Calculated properties

| crystal | system | functional | remark | equilibrium charge state for E_F = E_VBM of 4H-SiC [e] | equilibrium defect charge with E_F aligned to the bottom of the conduction band of 4H-SiC [e] |
|---|---|---|---|---|---|
| a C dangling bond (backed by three Si) with B in place of the C near the interface of SiO2 on the polar faces of 4H-SiC | 0.9 Å into the 4H-SiC from interface 2, the C face, (000-1), of 4H-SiC against SiO2 | HSE06 hybrid DFT | one site in one model; shallow levels aren't counted | 1 | -1 |